Calculated properties

polar orthorhombic (Pca21) HfO2 with Gd on 6.25% of the cation sites and compensating vacancies on 1.56% of the O sites, (001) film at -3% biaxial strain, one quasi-random Hf30Gd2O63 cell, single domain, axis 1 the long one and 3 along the polarization as counted from fluorite by r2SCAN (remark: not checked against measurements; functionals disagree widely) -> piezoelectric constant d33,f of a clamped film (along its normal) -1.18 pm/V
reaction HMe-amd* → Me-amd* + H* on Al/Ni-terminated NiAl(110), HMe-amd: N,N'-dimethylacetamidine, Me-amd: N,N'-dimethylacetamidinate by RPBE//rev-vdW-DF2 (remark: not checked against measurements) -> reaction energy (each species adsorbed separately) -0.73 eV
dissociative electron capture by gaseous MoF4 to give MoF3⁻ and atomic fluorine by PBE0-D3(BJ)//ωB97X-D3(BJ) (remark: not checked against measurements; a ground state's spin is unsure) -> thermochemical threshold energy at 0 K 3.24 eV
wurtzite AlN, nitrogen vacancy, charge +2, spin 1/2, about C3v symmetry by HSE06 -> net spin on all the Al atoms 0.72 electrons, net spin on all the N atoms 0.28 electrons